DFT results

At the DFT-HSE06 level, InSb (Pmna, No. 53) (-3% [001] uniaxial strain) shows a near-Fermi-level density of states (DOS, window half-width ≈ 0.4 eV) of 0.435 states/eV per atom and a uniaxial normal stress (compression negative) of -2.858 GPa.
At the DFT-r2SCAN level, Zr2Ti3Ge4 (P21/c, No. 14) ((001) biaxial strain, ε = +0.8%) shows a near-Fermi-level density of states (DOS, window half-width ≈ 0.4 eV) of 0.588 states/eV per atom, a strain energy Es of 1.939 meV/atom and a ⟨σ∥⟩ (tension positive) of 2.386 GPa.
According to DFT-r2SCAN, PuSi2 (Cmmm, No. 65) has a near-Fermi-level density of states (DOS, window half-width ≈ 0.4 eV) of 0.955 states/eV per atom and a largest local spin magnetic moment μ_spin of 5.132 Bohr magnetons.
At the DFT-HSE06 level, Ga2AlNAs2 (P3m1) (on the lattice of Ga2AlNP2) shows a near-Fermi-level density of states (DOS, window half-width ≈ 0.4 eV) of 0.046 states/eV per atom.
According to WC, Pb3ZrTiRuO9 (Amm2, No. 38) ((100) biaxial strain, ε = +2.4%) has a near-Fermi-level density of states (DOS, window half-width ≈ 0.4 eV) of 0.225 states/eV per atom, a spin polarisation of the electronic states near the Fermi level of -33.56 % and a largest local spin magnetic moment μ_spin of 1.135 Bohr magnetons.
At the DFT-HSE06 level, PtTeO (P4/nmm, No. 129) (same cell size and shape as NiTeO) shows a near-Fermi-level density of states (DOS, window half-width ≈ 0.4 eV) of 0.290 states/eV per atom.
At the DFT-PBEsol level, Ta16AlGa (C2/m) (at 5 GPa) shows a near-Fermi-level density of states (DOS, window half-width ≈ 0.4 eV) of 0.924 states/eV per atom.
According to DFT-PBEsol, MgMnCu2N (P4/mmm, No. 123) has a near-Fermi-level density of states (DOS, window half-width ≈ 0.4 eV) of 0.396 states/eV per atom and a largest local spin magnetic moment μ_spin of 2.418 Bohr magnetons.